Formula & Symmetry & Case & Functional & Remark & Result & experiment \\
\hline
Sn$_2$TaS$_4$Se$_2$ & C2/m, #12 & - & LDA & - & calculated electronic band gap 0.0 eV & - \\
NbIrCu4 & F-43m & - & LDA & without LO-TO splitting & highest-frequency Γ mode without LO–TO splitting 426 cm⁻¹ & - \\
VCu & Pm-3m & - & PET-OMat-S (machine-learned potential) & - & average volume per atom 13 A^3/atom & - \\
W$_2$S$_3$Se & R3m, #160 & (0001) in-plane biaxial strain of -3.6% & rVV10 & - & strain-induced change in total energy 42.74 meV atom⁻¹; mean biaxial stress (tension positive) -10.44 GPa & - \\
Ti2NbGa2 & P4/mbm & - & optB88-vdW & doubtful: it includes the strain energy of another functional's geometry & formation energy -0.4 eV atom⁻¹ & - \\
C10H6Ga2F4N4 & C2/m & - & HSE06+D3 & - & calculated minimum direct band gap 4.928 eV & - \\
Ga$_2$Ag$_2$ScSr & P$\bar{3}$m1, #164 & uniaxial [0001] strain of +1.5% & HSE06 & - & density of electronic states g(E) within roughly 0.2 eV on either side of the Fermi level 0.370 states/eV per atom; strain-induced change in total energy 1.466 meV atom⁻¹; applied uniaxial stress (σ > 0 for tension) 1.360 GPa & - \\
Ti & Fm-3m & - & PBEsol & - & bulk modulus B$_0$ 115 GPa & Ti (P63/mmc): bulk modulus 105.1 GPa (300 K) \\